1. VZnGa2 in I-4m2, #119, (1 0 0) face, 3.6 Å thin film: DFT (LDA) (remark: doubtful: the cells may be in different spin or electronic states, so their differences needn't come from the stated change) WF 4.14 eV
2. Ag2BC11F10 in Cm, #8, far configuration: HSE06+D3(BJ) (remark: doubtful: it includes the strain energy of another functional's geometry) defect pairing energy (negative when pairing is favourable) 0.039 eV
3. Pt4PdNi5 in P4/mmm, #123, (1 1 0) face, 7.6 Å thin film: DFT-r2SCAN WF 5.10 eV
4. ZrCo2Ni4 in I4/mmm, #139: AM05 magnetic moment 0.52 μB per atom
5. Cd8Se3Te5 in Cm, #8: DFT-r2SCAN lattice parameter along the a axis 9.044 Å, b 18.09 Å, c-axis length 7.831 Å
6. CsYIn2Cl6 in R3, #146, mercury substituting for indium (site 2 of 2), substituted fraction x = 1/6: MACE-MPA-0 (machine-learned potential) substitution energy E_sub 0.90 eV
7. La2Si2O7 in C2/m, #12, (1 1 0) face, 17.0 Å thin film: HISS calculated band-gap energy 6.05 eV
8. ScZrN2 in R-3m, #166, (11-20) face, 4.8 Å thin film: HSE12s density of states within about 0.2 eV of the Fermi energy 0.405 states/eV per atom
9. Mg2BrI3 in Pm, sheet, 1 layer: HSE06+D3 calculated direct band gap 4.673 eV, hole effective mass (harmonic mean over directions) 0.480 mₑ
10. Sr3PtGa3Ge2 in P-62m, #189: DFT-PBEsol mean atomic volume 22.1 Å³ per atom
11. TiCo2Pt in P4_2/mmc, #131, neutral platinum-on-titanium antisite defect, 32-atom supercell, referenced to the pure elements: MACE-MPA-0 (machine-learned potential) formation energy 2.31 eV
12. Au5Cu in P-62m, #189, (10-10) face, 8.5 Å thin film: DFT-r2SCAN surface energy σ 1.09 J/m^2